Formula; System; Functional; Remark; Arrhenius activation energy of the surface reaction starting from the adsorbed state at 250 °C [eV]; log10[k(250 °C)/s⁻¹] for the adsorbed precursor state reacting; log10 of the reactive sticking coefficient at 250 °C
amorphous SiO2 with 4.1 OH per nm²; "reaction O-[C3H9Si]* + Ru(EtCp)2 → O-Ru(EtCp)* + [C3H9Si]EtCp (Ru(EtCp)2 = bis(ethylcyclopentadienyl)ruthenium) at a full inhibitor layer of hexamethyldisilazane (bound by SiMe3(NHSiMe3) + H* → SiC3H9* + SiC3H11N; 2.8 per nm²), 1.45 nm² cell, gas at 10 Pa"; transition-state theory on rev-vdW-DF2//r²SCAN+rVV10; "not checked against measurements; from a constrained structure, not a true saddle; one patch of a glass that a learned potential made; the slab has a lower form; with estimated vibrations"; 4.17; -29.1; -43.8